Crystal, Space group, Method, Remark, Result
HfSnO4, "Cm, monoclinic", PW91, doubtful: it includes the strain energy of another functional's geometry, formation enthalpy -2.51 eV per atom
ordered W0.875Mo0.125, "P-4m2, tetragonal", TPSS, -, DOS within ~0.2 eV of E_F 0.334 states/eV per atom